{"compound": "Hf on In's site with added H near the interface of amorphous HfO2 on amorphous In2O3", "system": "3.0 Å into the amorphous In2O3 from interface 1", "method": "HISS", "remark": "one site in one model; shallow levels aren't counted; includes a wider rearrangement of the stack", "stable charge state at the a-In2O3 VBM [e]": 4, "equilibrium charge state at EF = EC in a-In2O3 [e]": 2}